Calculated properties

| crystal | space group | system | theory | remark | result |
|---|---|---|---|---|---|
| trigonal Al6PdLa2 | #164 | - | DFT-HSE06 | - | mean density of states in a window of roughly ±0.2 eV centred on EF 0.475 states/eV per atom |
| tetragonal Ga2Te5 | #87 | under uniaxial strain of +0.75% in the [100] direction | DFT (LDA) | - | volume per atom 30.1 Å³ per atom |
| cubic V4GeTe8 | #216 | - | DFT-r2SCAN | doubtful | lowest zone-center optical phonon frequency (negative if imaginary) -461.3 cm⁻¹ |
| orthorhombic ordered Ga0.25Al0.75As0.75P0.25 | #25 | - | DFT-PBEsol | - | calculated electronic band gap 1.19 eV |
| cubic ordered Hf0.5Zr0.5Mn2 | #216 | - | r²SCAN-L | doubtful | volume per atom 14.3 Å³ per atom |
| tetragonal CuAu3 | #123 | - | DFT-PBEsol | - | (ρλ)_ab 8.102 10⁻¹⁶ Ω m²; c-axis resistivity–mean free path product 8.895 10⁻¹⁶ Ω m² |
| cubic SnMn | #198 | cell parameters taken from MnGe | optB86b-vdW | - | magnetic moment per atom 0.95 μB per atom |
| rhombohedral Zn4Cd2S5Se | #160 | - | Stillinger-Weber (force field) | - | elastic stiffness constant C44 29.50 GPa; VRH Poisson's ratio 0.309; longitudinal wave velocity of the polycrystalline aggregate 5.261 km s⁻¹; transverse wave speed cT in a polycrystalline solid 2.765 km s⁻¹; θD from elastic constants 329.4 K |
| tetragonal MoTa2Si2 | #127 | - | vdW-DF-C09 | - | enthalpy of formation -0.50 eV per atom |
| orthorhombic ZnCaSrAs2 | #36 | - | DFT-r2SCAN | - | enthalpy of formation -1.19 eV per atom |
| orthorhombic NiCaS2 | #63 | - | DFT-PBEsol | - | ρ 3.539 g/cm3; average nearest-neighbor distance ⟨dNN⟩ 2.331 Å; a-axis lattice constant 3.832 Å; cell length b 18.98 Å; length of lattice vector c 4.203 Å; mean distance between the S site and its first-shell neighbors 2.170 Å |
| tetragonal Ti2N2S | #139 | - | DFT-HSE06 | doubtful | conduction-band effective mass 0.29 m_e |